## CdAlS2Cl in P2/m, monoclinic
DFT-r2SCAN results
mean distance from the Al site to its 4 nearest neighbours: 2.308 Å

## aluminum niobium carbide AlNbC2 in P63mc, hexagonal
DFT-PBE results
remark: doubtful
mean distance from the Al site to its 4 nearest neighbours: 2.061 Å

## AgAlSSe in Cc
DFT-PBEsol results
mean distance from the Al site to its 4 nearest neighbours: 2.333 Å

## Al2Ga2PAs3 in Cm
DFT-PBEsol results
mean distance from the Al site to its 4 nearest neighbours: 2.434 Å

## Al6Se5S in Cm, monoclinic
r2SCAN+D3(BJ) results
mean distance from the Al site to its 4 nearest neighbours: 2.457 Å

## ordered AlP0.5As0.5 in Cm, monoclinic
DFT-PBEsol results
mean distance from the Al site to its 4 nearest neighbours: 2.414 Å

## ordered AlP0.75As0.25 in Cm, monoclinic
DFT-PBE results
mean distance from the Al site to its 4 nearest neighbours: 2.408 Å

## Al4PAs2Sb in Cm, monoclinic
DFT-PBE results
mean distance from the Al site to its 4 nearest neighbours: 2.512 Å